Simulation summary

Task: estimate the DD-RSH-CAM result for the Sn_Y defect in cubic Y2O3 (at the 8a Wyckoff position with 6 O nearest neighbours, average distance 2.28 Å).
Answer: Sn–O nearest-neighbour bond length for charge -3 2.38 Å and Sn displacement from the ideal lattice site, charge state -3 0.76 Å

Q: What does DFT-HSE06 give for Sn on Al's site in α-Al2O3 (R-3c)?
A: The Sn–O nearest-neighbour bond length for charge +1 is 1.96 Å, the Sn displacement from the ideal lattice site, charge state +1 is 0.05 Å, the Sn–O nearest-neighbour bond length for charge -1 is 2.14 Å and the Sn displacement from the ideal lattice site, charge state -1 is 0.42 Å.